With r2SCAN, we obtain for C49-TiSi$_{2}$ (spin-orbit: if heavy) a logarithmic moment ω$_{log}$ of the Eliashberg spectral function at the r2SCAN level, after any spin-orbit correction of 32.2 meV and a r2SCAN λ⟨ω²⟩ with spin-orbit correction where applied of 276 meV².

With r2SCAN, we obtain for Li5MgHf18N24 in Cmmm a variation of reflectance R with polarisation at 633 nm of 51 points, a ⟨ε$_{2}$^inter⟩ (λ = 800–2500 nm) of 5.7, an average 700–1350 nm optical absorption per particle volume for a small spherical nanoparticle in water of 22.6 μm² per μm³ and an average 400–700 nm optical absorption per particle volume for a small spherical nanoparticle in water of 16.6 μm² per μm³.

Calculations on the (221) face of titanium technetium silicide TiTc$_{2}$Si in Fm$\bar{3}$m, #225 with r2SCAN yield a workfunction of 4.26 eV.

Calculations on Chevrel-phase LaMo$_{6}$Se$_{8}$ with r2SCAN yield a modulus of elasticity in shear of 35 GPa and a Young modulus of 91 GPa.

With HSE06, we obtain for the hafnium zirconium oxide HfZrO$_{4}$ in P2$_{1}$, #4 a calculated smallest direct band-gap energy E$_{g}$,dir of 5.85 eV.

With r2SCAN+rVV10, we obtain for the sodium titanium chloride Na$_{2}$TiCl$_{6}$ in P$\bar{3}$m1, #164 a calculated density of 2.38 g cm⁻³, a decomposition energy (negative if stable) of 35 meV atom⁻¹ and a cohesive energy of the solid of 3.66 eV per atom.

Calculations on TeO2 in Pbca with a calculation of effective masses (r2SCAN on HSE06+D3's structure, without spin-orbit coupling) yield an energy separation to the next band at the valence band maximum of 0.17 eV.

Calculations on the lithium oxide LiO$_{3}$ in Imm2, #44 with r2SCAN yield a lowest optic-mode frequency ω$_{opt}$,min of 169 1/cm.

With r2SCAN+rVV10, we obtain for the (100) surface of Sr3InAs3 in Pnma an ionization energy of 3.20 eV.

Calculations on ZrGeO4 in I41/a with r2SCAN yield a calculated density of 6.00 g cm⁻³, a decomposition energy (negative if stable) of -12 meV atom⁻¹ and a cohesive energy of the solid of 6.26 eV per atom.

Calculations on the lithium beryllium boride Li$_{4}$Be$_{3}$B$_{3}$ in Im$\bar{3}$m, #229 with r2SCAN yield a bulk modulus B$_{0}$ of 82 GPa.

With r2SCAN, we obtain for corundum-type Mg4Ta2O9 in P-3c1 a calculated density of 6.22 g cm⁻³, a decomposition energy (negative if stable) of -24 meV atom⁻¹ and a cohesive energy of the solid of 6.31 eV per atom.

With r2SCAN, we obtain for the W$_{3}$SiC (130) surface in Cmcm, #63 a surface energy σ of 1.21 J/m2.

Calculations on Nb$_{2}$ON$_{2}$F in C2/m, #12 with r2SCAN yield a calculated density of 5.07 g cm⁻³, a decomposition energy (negative if stable) of 115 meV atom⁻¹, a cohesive energy of the solid of 6.29 eV per atom and a DOS at the Fermi level of 0.23 per eV per atom.

Calculations on PHF$_{4}$ in Pbcm, #57 with r2SCAN+rVV10 yield an atomic volume of 11.8 Å³ per atom.

With r2SCAN, we obtain for the (11$\bar{2}$0) face of lutetium bismuth oxide LuBi$_{3}$O$_{6}$ in R$\bar{3}$, #148 a surface energy σ of 0.25 J/m2.

Calculations on MgScZr2N4 in I-4m2 with r2SCAN yield a variation of reflectance R with polarisation at 633 nm of 11 points.

Calculations on BeV2O4 in I41/a with r2SCAN+U yield a bulk modulus B$_{0}$ of 201 GPa.

With r2SCAN+rVV10, we obtain for CuPS in P31 an atomic volume of 17.0 Å³ per atom.

Calculations on CsLiBe$_{2}$I$_{4}$Cl$_{2}$ in P1, #1 with r2SCAN+rVV10 yield a calculated energy band gap of 4.94 eV.

Calculations on the indium sulfide In$_{3}$S$_{4}$ in C2/m, #12 with r2SCAN yield a calculated energy band gap of 1.96 eV.

Calculations on Ca2AgSc2Ge2O8(AsO4) in I41/acd with r2SCAN yield a calculated density of 4.62 g cm⁻³, a decomposition energy (negative if stable) of 7 meV atom⁻¹ and a cohesive energy of the solid of 5.53 eV per atom.

Calculations on the cobalt aluminum oxide CoAlO$_{3}$ in R$\bar{3}$, #148 with r2SCAN+U+rVV10 yield a modulus of elasticity in shear of 162 GPa and a Young modulus of 405 GPa.

With r2SCAN, we obtain for Co$_{5}$Ga$_{8}$ intermetallic in I4$_{1}$/a, #88 a decomposition energy (negative if stable) of 116 meV atom⁻¹ and a DOS at the Fermi level of 0.26 per eV per atom.

Calculations on In4C6Te5 in P-3m1 with r2SCAN+rVV10 yield a ΔE$_{f}$ of -0.21 eV per atom.

With r2SCAN, we obtain for Mn5FeBi3Sb3 in R3 a net magnetic moment μ of 1.83 Bohr magnetons per atom.

With HSE06, we obtain for RbBa2AlTe4 in Pnma a calculated energy band gap of 2.85 eV.

With r2SCAN+D4, we obtain for the lithium silver selenide LiAgSe in R$\bar{3}$m, #166 an atomic volume of 19.9 Å³ per atom.

With HSE06, of the electrons alone, at long wavelengths, we obtain for the zirconium titanium oxide Zr$_{3}$TiO$_{8}$ in I$\bar{4}$2m, #121 a Δn of 0.118 and an index of refraction of 2.188.

With r2SCAN, we obtain for YAg3S2Cl2 in R-3m an atomic volume of 21.3 Å³ per atom.

With Boltzmann equation in r2SCAN, we obtain for Gd$_{2}$Ge$_{2}$O$_{7}$ in Fd$\bar{3}$m, #227 (temperature: 300) (remark: without scattering by spins) a r²SCAN-calculated mean κ$_{ph}$ at 300 K of 6.4 W m⁻¹ K⁻¹, a κ$_{lat}$ along the lowest-conductivity axis (T = 300 K, BTE, r²SCAN) of 6.37 W m⁻¹ K⁻¹ and a κ$_{L}$,max/κ$_{L}$,min at 300 K (r2SCAN, BTE) of 1.00.

Calculations on the (110) face of YPb$_{3}$ intermetallic in Pm$\bar{3}$m, #221 with r2SCAN yield a surface energy σ of 0.46 J/m2.